Q: What does r²SCAN+rVV10 give for the (0001) surface of As2Se2S (space group R-3m) (ending in Se over As, from the bulk band edges)?
A: The ionization potential is 5.20 eV.

Q: What does r2SCAN give for the (010) surface of Cu3Ga2(SeO3)6 (space group P21/c) (terminated by Cu (out of CuGa2), with 3 O (out of 4 O), SeO, Cu, SeO (out of Se2O), 2 O, a half-occupied layer of O and Se2O beneath, from the bulk band edges)?
A: The ionization potential is 6.50 eV.

Task: estimate the r2SCAN result for the (100) surface of melilite-type Ba2MgGe2O7 (O-terminated, with Ba beneath, from the bulk band edges).
Answer: ionization potential 7.05 eV

Q: What does r2SCAN give for the (211) surface of Mg4P6ON12 (space group I-43m) (terminated by a half-occupied layer of N, with N beneath, from the bulk band edges)?
A: The ionization potential is 6.56 eV.

Task: estimate the r²SCAN+rVV10 result for the (110) surface of AgMg2InTe4 (space group I-42m) (Mg2Te2-terminated, with AgInTe2 beneath, from the bulk band edges).
Answer: ionization potential 5.72 eV

Task: estimate the HSE06 result for the (111) surface of AlNb4Te4Se4 (space group F-43m) (Al-terminated, with Se beneath, from the bulk band edges).
Answer: ionization potential 5.70 eV

Q: What does HSE06 give for the (001) surface of Cu4HfTe4 (space group I-42m) (Cu-terminated, with 2 Te beneath, from the bulk band edges)?
A: The ionization potential is 4.54 eV.

Task: estimate the r²SCAN+rVV10 result for the (1-11) surface of AgP15 (space group P-1) (ending in 3 P over 3 P and 3 P, from the bulk band edges).
Answer: ionization potential 5.34 eV

Q: What does HSE06 give for the (110) surface of cubic YOF (space group F-43m) (YOF-terminated, with YOF beneath, from the bulk band edges)?
A: The ionization potential is 6.61 eV.

Task: estimate the r²SCAN+rVV10 result for the (011) surface of CsBi2Br7 (space group P-1) (terminated by 2 Br, with CsBr beneath, from the bulk band edges).
Answer: ionization potential 6.84 eV

Q: What does HSE06 give for the (01-12) surface of Ba4ZrO6 (space group R-3c) (O-terminated, with Ba beneath, from the bulk band edges)?
A: The ionization potential is 5.24 eV.

Task: estimate the r2SCAN result for the (10-11) surface of Ba4IrO6 (space group R-3c) (terminated by a half-occupied layer of O, with a half-occupied layer of Ir, a half-occupied layer of O and Ba beneath, from the bulk band edges).
Answer: ionization potential 3.22 eV